Simulation summary

* clean TiN(100), surface Ti atom (bonded to 5 N, and to Cl of the adsorbate; level with the adsorbate-free surface's top heavy atom) beside reacted SiMe3Cl (split into C3H9Si (on N and Ti) and Cl (on Ti)), surface concentration Γ = 0.86 nm⁻²: r2SCAN ΔSCF on r2SCAN+rVV10 geometries (remark: its lab check passed, but had no case like this; its calibration, in a metal, may not carry over; other products may be lower) Ti 2p3/2 core-level binding energy (CLBE, Fermi-level reference, aligned to one measured peak) 455.14 eV
* amorphous SiO2 film with TiN(001) top and bottom electrodes and 1.7 × 10¹⁴ cm⁻² of extra oxygen, Ti atom (bonded to 4 N at 2.08 to 2.12 Å; 2.1 Å from the defect's centre; 2.1 Å into the electrode from the electrode's outer plane) at an N vacancy (4.2 Å into the electrode from the electrode's outer plane) in a stack: LAK ΔSCF on r2SCAN geometries (remark: atoms' shifts narrowly missed their lab check; one small model of the interface) Ti 2p3/2 core-electron binding energy (CEBE) from the Fermi level, with one-line calibration to experiment 454.35 eV, ΔBE of Ti 2p (reference: mean line inside the electrode, defect absent) -0.62 eV
* bare C54-phase TiSi2(001), surface Ti atom (bonded to 7 Si, and to N of the adsorbate; level with the adsorbate-free surface's top heavy atom) beside intact adsorbed NH2, surface concentration Γ = 0.64 nm⁻²: RPBE ΔSCF on r2SCAN+rVV10 geometries (remark: its lab check passed, but had no case like this; the thin slab distorts; the surface is metastable, as it has a lower form; its calibration, in a metal, may not carry over) Ti 2p3/2 core-level binding energy (CLBE, Fermi-level reference, aligned to one measured peak) 453.95 eV
* hydroxylated anatase TiO2(001), with 4.7 terminal OH per nm², surface Ti atom (bonded to 5 O, and to O of the adsorbate; 1.6 Å below the adsorbate-free surface's top heavy atom) beside intact adsorbed iPrOH, coverage 0.78 per nm²: PBEsol ΔSCF on r2SCAN+rVV10 geometries (remark: the real surface's full reconstruction is left out; its calibration, in a metal, may not carry over; less sure for a transition metal in a compound) BE(Ti 2p3/2) relative to E_vac of the surface prior to adsorption (single-line experimental calibration) 463.06 eV
* monoclinic HfO2(010) between TiN(001) electrodes with 3.7 more O per nm², added Ti atom (bonded to 6 O at 1.77 to 2.65 Å; 3.2 Å into the monoclinic HfO2(010) from the electrode's outer plane) at Ti on Hf's site (3.2 Å into the monoclinic HfO2(010) from the electrode's outer plane) in a stack: r2SCAN ΔSCF (remark: atoms' shifts narrowly missed their lab check; one small model of the interface; a final state screened by an electron from the metal, up to 1 eV under the poorly screened one) Ti 2p3/2 core-electron binding energy (CEBE) from the Fermi level, with one-line calibration to experiment 456.80 eV, ΔBE of Ti 2p (reference: mean line inside the electrode, defect absent) 1.84 eV
* hydroxylated m-HfO2(-111) slab with 2.3 singly coordinated and 2.3 bridge-bonded OH groups per nm² of surface, Ti atom (in C9H21O3Ti; bonded to 3 O, and to 2 O of the surface) of the adsorbed product of the step O-H* + Ti(OiPr)4 → O-Ti(OiPr)3* + iPrOH, surface concentration Γ = 0.76 nm⁻²: r2SCAN ΔSCF on r2SCAN+rVV10 geometries (remark: its lab check passed, but had no case like this; its calibration, in a metal, may not carry over; the product may have lower forms; less sure for a transition metal in a compound) BE(Ti 2p3/2) relative to E_vac of the surface prior to adsorption (single-line experimental calibration) 462.45 eV
* monoclinic ZrO2(010) between TiN(001) electrodes with 5.5 more O per nm², Ti atom (bonded to 3 O at 1.91 to 2.05 Å and 3 N at 1.97 to 2.21 Å; bonded to the added N; 0.9 Å outside the electrode's outer plane) at interstitial N (0.7 Å outside the electrode's outer plane) in a stack: r2SCAN ΔSCF (remark: atoms' shifts narrowly missed their lab check; one small model of the interface; includes a wider rearrangement of the stack) Ti 2p3/2 core-electron binding energy (CEBE) from the Fermi level, with one-line calibration to experiment 456.30 eV, ΔBE of Ti 2p (reference: mean line inside the electrode, defect absent) 1.25 eV
* amorphous Al2O3 with 7.2 OH per nm², Ti atom (bonded to 4 O, and to O of the surface) of intact adsorbed Ti(OMe)4, coverage 0.90 per nm²: r2SCAN ΔSCF on r2SCAN+rVV10 geometries (remark: its lab check passed, but had no case like this; one small patch, and a learned potential made the glass; the surface is metastable, as it has a lower form; its calibration, in a metal, may not carry over; less sure, as electrons probably drifted into a level that the hole pulls down; less sure for a transition metal in a compound) BE(Ti 2p3/2) relative to E_vac of the surface prior to adsorption (single-line experimental calibration) 463.03 eV
* orthorhombic Hf0.5Zr0.5O2 sandwiched between two TiN(111) electrodes, Ti atom (bonded to 4 N at 2.07 to 2.13 Å and 1 O at 2.19 Å; bonded to the added N; in the electrode's outer plane that the polarization points away from) at N on O's site (1.4 Å outside the electrode's outer plane that the polarization points away from) in a stack: r2SCAN ΔSCF (remark: atoms' shifts narrowly missed their lab check; one small model of the interface; the stack's own moments are left out) Ti 2p3/2 core-electron binding energy (CEBE) from the Fermi level, with one-line calibration to experiment 454.94 eV, ΔBE of Ti 2p (reference: mean line inside the electrode, defect absent) -0.17 eV
* amorphous Al2O3 film with TiN(001) top and bottom electrodes and 5.2 × 10¹⁴ cm⁻² of extra oxygen, Ti atom (bonded to 5 N at 1.93 to 2.15 Å; 2.2 Å from the defect's centre; 0.3 Å into the electrode from the electrode's outer plane) at an O vacancy (1.9 Å into the amorphous Al2O3 from the electrode's outer plane) in a stack: PBEsol ΔSCF on r2SCAN geometries (remark: atoms' shifts narrowly missed their lab check; one small model of the interface; the stack has a lower, rebuilt form) Ti 2p3/2 core-electron binding energy (CEBE) from the Fermi level, with one-line calibration to experiment 455.70 eV, ΔBE of Ti 2p (reference: mean line inside the electrode, defect absent) 0.22 eV, Ti 2p binding energy shift due to initial-state effects, relative to the line averaged over the electrode interior before the defect is introduced 0.19 eV, core-hole relaxation part of the Ti 2p chemical shift with respect to the average line inside the electrode in the pristine structure 0.03 eV
* amorphous HfO2 and amorphous SiO2 between TiN(001) electrodes with 1.7 more O per nm², Ti atom (bonded to 1 O at 2.02 Å and 5 N at 2.03 to 2.22 Å; bonded to the added O; in the electrode's outer plane against the amorphous HfO2) at interstitial O (2.0 Å into the amorphous HfO2 from the electrode's outer plane) in a stack: PBEsol ΔSCF on r2SCAN geometries (remark: atoms' shifts narrowly missed their lab check; one small model of the interface; includes a wider rearrangement of the stack; atoms move off their sites) Ti 2p3/2 core-electron binding energy (CEBE) from the Fermi level, with one-line calibration to experiment 456.00 eV, ΔBE of Ti 2p (reference: mean line inside the electrode, defect absent) 0.42 eV, Ti 2p binding energy shift due to initial-state effects, relative to the line averaged over the electrode interior before the defect is introduced 0.46 eV, core-hole relaxation part of the Ti 2p chemical shift with respect to the average line inside the electrode in the pristine structure -0.04 eV
* bare, unpassivated amorphous InGaZnO4, Ti atom (in C6H18N3Ti; bonded to 3 N, and to O of the surface) of reacted Ti(NMe2)4 (split into C6H18N3Ti (on O and Zn) and C2H6N (on Ga)), surface concentration Γ = 0.86 nm⁻²: HSE06 ΔSCF on r2SCAN+rVV10 geometries (remark: its lab check passed, but had no case like this; one small patch, and a learned potential made the glass; its calibration, in a metal, may not carry over; other products may be lower; less sure, as electrons probably drifted into a level that the hole pulls down; less sure for a transition metal in a compound) BE(Ti 2p3/2) relative to E_vac of the surface prior to adsorption (single-line experimental calibration) 462.81 eV